Simulation summary

TiZn2ON2 in Cmc21, No. 36 was studied in hybrid DFT (HSE06), where its average volume per atom equals 12.2 Å³ per atom. PaNaO3 in R-3, No. 148 was studied in DFT (r2SCAN), where its average volume per atom equals 15.7 Å³ per atom.